First-principles data

Ba3LaO4 (space group I4/mmm) was studied in optB86b-vdW, where its electronic density of states near the Fermi level (within about 0.2 eV) equals 0.242 states/eV per atom.

CrB2 (space group R-3m) (on the lattice of MoB2) was studied in r²SCAN, where its mean NN distance equals 1.932 Å and its mean distance d_avg of the 10 nearest atoms from the Cr site equals 2.337 Å.

vanadium(IV) telluride (space group P-3m1) was studied in rVV10, where its magnetic moment equals 0.4 μB per atom.

Zr2Sn2PtS10 (space group P-3m1) (at a pressure of 1 GPa) was studied in RS-DDH, where its calculated lowest direct band-gap energy E_dir equals 1.855 eV.

Within r²SCAN, MnCd3O4 (space group Pmmm) (using the MgCd3O4 cell parameters) is found to have a mean NN distance of 2.266 Å and a mean distance d_avg of the 6 nearest atoms from the Mn site of 2.247 Å.

Ga2GeTe (space group I-42d) was studied in PET-MAD-S 1.6 (machine-learned potential), where its E_f equals -0.2 eV atom⁻¹.

ordered Mg0.25Zn0.25Cd0.5S0.5Se0.5 (space group Pm) was studied in SCAN+rVV10, where its effective mass of electrons equals 0.16 m₀.

cinnabar (mercury(II) sulfide) (space group P3221) was studied in PBEsol on HSE06 bands with spin–orbit coupling, where its directionally averaged electron mobility at 300 K equals 47.44 cm2/V·s, its mobility of electrons within the basal plane at T = 300 K equals 39.48 cm2/V·s and its electron mobility parallel to c at 300 K equals 63.38 cm2/V·s. Experiment gives it an electron mobility of 50 cm²/(V s) (cinnabar (trigonal)), an electron mobility of 10 cm²/(V s) (cinnabar, single crystal, in the basal plane) and an electron mobility of 30 cm²/(V s) (cinnabar, single crystal, along c, 300 K, natural crystal, maximum value).

Within r²SCAN, Sc3RuCu2 (space group P4/mmm) is found to have a volume of 17 Å³ per atom.

MnFePt4Ni4 (space group P2/m) was studied in SevenNet-0 (machine-learned potential) (remark: not the ground state), where its volume equals 13 Å³ per atom.

Within r²SCAN, CuPbAsO4 (space group P-1) (+1.5% (001) biaxial strain) is found to have a longest As bond length in the first coordination shell of 1.711 Å and a lattice strain perpendicular to the (001) planes of -1.316 %.

Within SCAN+rVV10, ordered Al0.5In0.5GaO3 (space group Cm) is found to have an effective mass of electrons of 0.27 m₀.